Crystal & Space group & System & expt. & Method & Remark & Result \\
\hline
tetragonal Y$_4$Ti$_4$Sn$_3$Ge & I4mm, No. 107 & - & - & r2SCAN & doubtful & formation enthalpy -0.69 eV atom⁻¹ \\
triclinic HgGaAlS$_3$Se & P1, No. 1 & under biaxial strain of -1% in the (010) plane & - & HSE06 & - & calculated bandgap 2.56 eV \\
tetragonal CsRbAg$_2$S$_2$ & P4mm, No. 99 & - & - & HSE06 & - & calculated bandgap 1.70 eV \\
monoclinic Na$_4$AuIBrCl & P2/m, No. 10 & -0.8% [001] uniaxial strain & - & PBEsol & without LO-TO splitting & highest Γ-point phonon frequency 196 1/cm \\
wurtzite CdS & - & +2% strain along the [0001] axis, no transverse cell relaxation & unstrained CdS (P63mc): refractive index 2.5 (visible spectrum); unstrained CdS (wurtzite, P63mc): electronic permittivity 5.31 & r2SCAN & - & lowest zone-center optical phonon frequency (negative if imaginary) 44.34 1/cm; mean high-frequency relative permittivity 5.426; long-wavelength index of refraction (isotropic average) 2.329 \\
monoclinic Pb$_3$Sn$_3$Se$_2$Te$_4$ & C2/m, No. 12 & - & - & PET-MAD-S 1.6 (machine-learned potential) & without LO-TO splitting & highest Γ-point phonon frequency 126 1/cm \\
rhombohedral HfPt$_2$Te$_6$ & R$\bar{3}$, No. 148 & - & - & r²SCAN+D3(BJ) & without LO-TO splitting & highest Γ-point phonon frequency 178 1/cm \\
monoclinic WMo$_5$ & C2/m, No. 12 & - & - & PBEsol & without LO-TO splitting & highest Γ-point phonon frequency 269 1/cm \\
orthorhombic TaNb$_2$Mn & Immm, No. 71 & in the unit cell of HfNb$_2$Mn & - & HSE06 & - & calculated bandgap 0.00 eV \\
ZnYAl4 & Immm & - & - & rVV10 & doubtful: it includes the strain energy of another functional's geometry & formation enthalpy -0.20 eV atom⁻¹ \\
tetragonal AuCu$_5$Sn$_2$ & I4/mmm, No. 139 & - & - & PBEsol & - & density of states within about 0.2 eV of the Fermi energy 0.308 states/eV per atom \\
RbKSe5 & Cm & - & - & HSE06 & - & calculated bandgap 1.40 eV \\
tetragonal PbGeTe$_4$ & I422, No. 97 & - & - & PBEsol & - & density of states within about 0.2 eV of the Fermi energy 0.223 states/eV per atom \\
GaZn2Ge & R3m & - & - & LDA & - & formation enthalpy 0.17 eV atom⁻¹ \\
tetragonal CoAl$_3$ & P4/mmm, No. 123 & in the unit cell of TiAl$_3$ & - & HSE06 & - & calculated bandgap 0.00 eV \\
XeF2 & I4/mmm & at 4 GPa & - & r2SCAN & - & calculated bandgap 3.01 eV \\